Calculated properties

GGA-PBEsol predicts that the (010) surface of LaTaN2O (Pmc21) (11.3 Å film) has a surface energy σ of 1.71 J/m2.
r²SCAN predicts that the (111) surface of L12 YbIn<sub>3</sub> (5.3 Å film) has a surface energy σ of 0.70 J/m2.